Computed values

At the r²SCAN with HSE06 band edges level, a substitutional fluorine impurity at the sulfur site (F_S) in MgS [F-43m, #216] (at the defect's most favorable μ limit) shows a formation energy at the VBM for charge state +1 of -1.51 eV, a formation energy at the VBM for charge state 0 of 2.08 eV, a formation energy at the VBM for charge state -1 of 5.86 eV and a formation energy at the VBM for charge state -2 of 11.08 eV.

At the r²SCAN with HSE06 band edges level, a substitutional nitrogen impurity at the oxygen site (N_O) in columbite-type MgO6V2 (8d site (0.25, 0.36, 0.4)) (remark: further charges may be stable) shows a 0–0 transition energy for hole capture starting from charge state -1 of 1.81 eV, a lattice relaxation energy for hole capture by the -1 charge state of 0.84 eV, a mean phonon energy ħω for hole capture at q = -1 of 64 meV, a Huang–Rhys factor (lower bound) for hole capture in the -1 charge state of 13.2, a classical activation energy for non-radiative capture of a hole by the defect with charge -1 of 0.28 eV and an emission peak energy for radiative hole capture in charge state -1 of 0.97 eV.